Task: estimate the DFT (r2SCAN) result for the (10-10) surface of KAlMo2O8 (P-3m1) (9.7 Å film).
Answer: calculated electronic band gap 0.65 eV

Q: What does DFT (r2SCAN) give for a neutral O vacancy (next to 1 Hf and 1 Ti) in Ba3HfTi2O9 (Cmm2, orthorhombic) (30-atom cell)?
A: The net spin magnetization integrated over the cell is 0.001 μ_B and the maximum spin magnetic moment on a single atom is 0.264 μ_B.

Task: estimate the PET-OMat-S (machine-learned potential) result for ordered Al0.5In0.5B5As6 (Cm, monoclinic).
Answer: VRH shear modulus G 74.89 GPa, VRH Young's modulus 181.4 GPa, maximum zone-centre phonon frequency ω_max of the modelled cell 663.2 cm⁻¹ and formation energy referenced to the Pm phases of AlB5As6 and InB5As6 2.736 meV atom⁻¹

Task: estimate the PET-MAD-S 1.6 (machine-learned potential) result for Ca2P (R-3m, rhombohedral).
Answer: atomic volume 34.8 Å^3/atom

Task: estimate the DFT (PBEsol) result for a Sb dopant on a Se site in a sheet of GePtS2Se2 (1 in 12).
Answer: a-axis length 3.507 Å, cell length b 6.178 Å, vertical height h between the lowest and highest atoms 3.229 Å, mean dopant-site bond length (CN = 3) 2.654 Å and relative change in area per atom -0.226 %

Task: estimate the DFT (PBE) result for a two-dimensional (2D) nanosheet of MoSeTe.
Answer: calculated electronic band gap 0.00 eV

Task: estimate the DFT (r2SCAN) result for a (001) slab of PdSi (palladium monosilicide) (P213, cubic) (9.8 Å film).
Answer: mean density of states in a window of roughly ±0.2 eV centred on EF 0.361 states/eV per atom

Task: estimate the DFT (PBEsol) result for a neutral native Ga interstitial in NiGa2S4 (nickel thiogallate) (C2/m, monoclinic) (28-atom cell) (remark: doubtful: the moment doesn't fit the electron count, so bands are partly filled on this k-mesh).
Answer: calculated energy separation between the highest filled and lowest empty states 0.000 eV

Task: estimate the r2SCAN+D3(BJ) result for a Br dopant on a S site in ordered GaTe0.25Se0.5S0.25 (P3m1, trigonal) (1 in 4) (remark: doubtful: it includes the strain energy of another functional's geometry).
Answer: substitutional energy 1.15 eV

Q: What does PBE+D3(BJ) give for Sn substituting for Al (site 4 of 4) in InAlP2 (P1) (1 in 8) (remark: doubtful: it includes the strain energy of another functional's geometry)?
A: The substitutional energy is 2.03 eV.

Task: estimate the DFT (PBEsol) result for BiTaTe4 (100) (Pmn21, orthorhombic) (3.9 Å film).
Answer: surface energy γ 0.22 J m-2

Task: estimate the DFT (r2SCAN) result for In2GaB3Al2P8 (Pm).
Answer: average nearest-neighbor distance around Ga (CN = 4) 2.331 Å and average nearest-neighbor distance around B (CN = 4) 2.096 Å

Q: What does optB86b-vdW give for a two-dimensional (2D) nanosheet of BiSbSe3 (R3m, rhombohedral) (1 layer)?
A: The VBM depth below vacuum is 5.82 eV.

Task: estimate the DFT (PBEsol) result for SrPd2As2 (100) (I4/mmm, tetragonal) (8.7 Å film).
Answer: vacuum work function 3.96 eV

Q: What does DFT (r2SCAN) give for a neutral O vacancy in rutile GeO2 (P42/mnm) (48-atom cell, O-rich)?
A: The defect formation energy is 5.07 eV.

Q: What does SevenNet-l3i5+D3(BJ) (machine-learned potential) give for a neutral H interstitial in ordered Hf0.5Zr0.5SnS4 (P3m1, trigonal) (36-atom cell, from the pure elements)?
A: The defect formation energy is 0.28 eV.

Task: estimate the DFT (r2SCAN) result for WRuO4 (100) (Cmmm, orthorhombic) (6.8 Å film) (remark: doubtful).
Answer: mean density of states in a window of roughly ±0.2 eV centred on EF 0.745 states/eV per atom

In the lab, ZrO2 (phase not stated) shows an electron affinity of 2.5 eV.
Task: estimate the HSE06@PBE result for a (100) slab of ZrO2 (zirconium(IV) oxide) (P42/nmc, tetragonal) (7.2 Å film).
Answer: conduction band minimum below the vacuum level 1.71 eV

Task: estimate the WC result for an Y dopant on a Sr site in tetragonal strontium acetylide (I4/mmm, tetragonal) (1 in 8).
Answer: calculated widest band gap in the vicinity of the Fermi level 1.230 eV and calculated energy separation between the highest filled and lowest empty states 0.000 eV

Q: What does DFT (r2SCAN) give for TiGeSi (110) (Fdd2, orthorhombic) (4.2 Å film)?
A: The vacuum work function is 4.51 eV.

Q: What does DFT (PBEsol) give for VWSi4 (010) (Cmmm, orthorhombic) (7.8 Å film)?
A: The surface energy γ is 2.55 J m-2.

Q: What does DFT (LDA) give for ordered Sn0.5Ge0.5 (100) (Pmna, orthorhombic) (8.6 Å film, hydrogen-capped)?
A: The calculated minimum direct energy gap is 0.689 eV.

Q: What does r2SCAN+D3(BJ) give for SnSSe (Pm)?
A: The mh* (harmonic average over directions) is 0.531 m₀.

Q: What does DFT (r2SCAN) give for the (11-20) surface of MnCo (P-6m2) (7.3 Å film) (remark: doubtful)?
A: The surface energy γ is 3.73 J m-2.

Task: estimate the DFT (PBEsol) result for the (110) surface of Cs (Fm-3m) (8.1 Å film).
Answer: average nearest-neighbor distance ⟨dNN⟩ 5.365 Å, separation of the film's two opposite outermost atomic planes 5.363 Å and shortest interatomic distance 5.363 Å

Task: estimate the MACE-MPA-0 (machine-learned potential) result for a neutral Ti vacancy in TiSiN2O (P1) (30-atom cell, from the pure elements).
Answer: defect formation energy 9.87 eV

Q: What does PW91 give for PbSnTe2 (P4/mmm)?
A: The calculated electronic band gap is 0.15 eV.

Task: estimate the DFT (PBEsol) result for ordered Ta0.5Nb0.5Te4 (100) (P422, tetragonal) (19.4 Å film).
Answer: average nearest-neighbor distance ⟨dNN⟩ 2.862 Å, separation of the film's two opposite outermost atomic planes 17.17 Å and shortest interatomic distance 2.832 Å

Q: What does rev-vdW-DF2 give for a two-dimensional (2D) nanosheet of BAs (boron monoarsenide) (P3m1, trigonal) (2 layers) (remark: doubtful)?
A: The VBM depth below vacuum is 5.03 eV.

Task: estimate the DFT (r2SCAN) result for a film with its surfaces parallel to the (100) planes of RhGe (rhodium monogermanide) (about 9 Å thick, with Sb for the outermost Ge).
Answer: mean density of states in a window of roughly ±0.2 eV centred on EF 0.667 states/eV per atom

Task: estimate the HSE06@PBE result for a sheet of β-InSe (P63/mmc) (3 layers).
Answer: VBM depth below vacuum 5.89 eV

In experiments on PbTe (Fm-3m), the electron affinity is 4.6 eV.
Task: estimate the PW91 result for a (001) slab of altaite (lead monotelluride) (16.1 Å film).
Answer: conduction band minimum below the vacuum level 3.55 eV